Computed values

HfCoH3 [Cmcm] was studied in PBE, where its mean atomic volume equals 7.8 Å^3/atom.

ZrCoAs [F-43m] was studied in LDA, where its mean atomic volume equals 15.6 Å^3/atom.

Fe5CoGa2 [Amm2] was studied in r2SCAN, where its magnetization M equals 1.78 μB per atom.

Within r2SCAN, the yttrium magnesium sulfide Y₄MgS₇ [Cm, #8] is found to have a D_calc of 3.39 g/cm³ and a cohesive energy of 5.48 eV atom⁻¹.

Within vdW-DF3-opt2, copper metasilicate (CuSiO₃) [Pmma, #51] is found to have a maximum magnetic moment on an individual atom of 0.61 μ_B, a μ_0M_s of 0.00 T and an energy of the lowest non-ferromagnetic order relative to the ferromagnetic state of -23 meV per magnetic atom.

scheelite-type strontium tungstate was studied in r2SCAN, where its electronic contribution to the dielectric constant from r2SCAN equals 3.29.

KBaRuO4 [C2/m] (double counting: following, kelvin: 600) was studied in PBEsol+DMFT at 600 K, paramagnetic, where its gap in the paramagnetic DMFT spectral function equals 0.0 eV, its largest long-lived local moment along one axis in paramagnetic DMFT equals 1.9 μ_B and its largest instantaneous local magnetic moment along one axis from DMFT equals 2.32 μ_B.

MnFe₂GeO₆ [R3, #146] was studied in r2SCAN+U, where its calculated minimum direct energy gap equals 1.30 eV.